Computed values

According to PBEsol ΔSCF on r²SCAN+rVV10 geometries, an N atom (bonded to 2 C and Al; one of 2 alike) of intact adsorbed Al(NMe2)3 on Si(100)-(2×1) with every dimer capped by one OH and one H, the OH groups aligned on one side of the row (adsorbed at an areal density of 0.85/nm²) (remark: its lab check passed, but had no case like this; the surface is metastable, as it has a lower form; at best metastable, as a reacted form is lower) has a core-level N 1s binding energy (from the vacuum level of the adsorbate-free surface, calibrated to one measured line) of 401.85 eV.
According to HSE06 ΔSCF, an O atom (bonded to 1 H at 0.97 Å, 1 Al at 1.80 Å and 1 Hf at 2.15 Å; bonded to the added H; 0.5 Å into the amorphous HfO2 from the interface) at an O vacancy with added H (charge +3; 1.2 Å into the amorphous HfO2 from the interface) in a stack of all-amorphous HfO2-on-Al2O3 stack (remark: atoms' shifts narrowly missed their lab check; one small model of the interface; includes a wider rearrangement of the stack; atoms move off their sites; the passivant doesn't stay bonded at the defect) has a core-level O 1s binding-energy shift (relative to the same atom without the defect) of 1.94 eV.